| formula | space group | case | functional | remark | phonon-scattering resonance frequency f_res [THz] |
|---|---|---|---|---|---|
| beta-silicon carbide | - | tantalum substituting for carbon, net charge +3, off-centre Ta in the optimised geometry, akin to an interstitial with an adjacent vacancy | HSE06 (partly with r2SCAN force constants) + T-matrix | not checked against measurements; the defect's scattering is probably a little low; a weak resonance can come from the cell's size | 3.4 |
| diamond (carbon) | - | substitutional vanadium dopant, charge state -1, 2 unpaired electrons | r2SCAN + T-matrix | not checked against measurements; leaves out scattering by the defect's spin or reorientation | 7.1 |
| diamond cubic silicon | Fd-3m, no. 227 | substitutional selenium dopant, charge state +2 | PBEsol (partly with r2SCAN force constants) + T-matrix | not checked against measurements; from a small supercell, whose images affect the defect strongly | 6.7 |
| BN | F-43m | As on B's site, neutral | HSE06 (partly with r2SCAN force constants) + T-matrix | not checked against measurements; from a small supercell, whose images affect the defect strongly | 7.0 |
| wurtzite aluminum nitride | - | tantalum substituting for aluminum, charge state +2 | PBEsol (partly with r2SCAN force constants) + T-matrix | not checked against measurements; the defect's scattering is probably a little low; a weak resonance can come from the cell's size | 3.1 |
| β-silicon nitride | - | N vacancy, +1 charged defect at the 2c N site on the threefold rotation axis | PBEsol (partly with r2SCAN force constants) + T-matrix | not checked against measurements; the defect's scattering is probably a little low; a weak resonance can come from the cell's size; this method makes the pure crystal's conductivity far too high; a lower structure may have been missed; this charge state may not be the stable one | 4.4 |